Calculated properties

When Rb3NaCo2Cl8 [P-3m1] is calculated with r2SCAN+U+rVV10, the number of electrons in occupied 4p states per Rb atom is 6.0, the occupied Rb 4p band centre relative to the VBM is -9.09 eV, the number of electrons in occupied 3d states per Co atom is 7.2, the occupied Co 3d band centre relative to the VBM is -2.68 eV, the number of electrons in occupied 3p states per Cl atom is 5.7 and the occupied Cl 3p band centre relative to the VBM is -1.65 eV.
We ran DFT (r2SCAN) on Mg2CoB6 [Pbam] and found that its Co 3d contribution to N(E_F) in states per eV per Co atom is 0.52 and its B 2p contribution to N(E_F) in states per eV per B atom is 0.15.
When Mg2AgIn [Pmm2] is calculated with DFT (r2SCAN), the mean atomic volume is 20 A^3/atom.
We ran DFT (r2SCAN) on Sr3Sc2O5Te [P4/mmm] and found that its E_hull is 14 meV/atom, its E_coh is 5.94 eV/atom, its crystal density is 4.88 g/cm3 and its formation enthalpy with spin-orbit coupling is -3.218 eV/atom.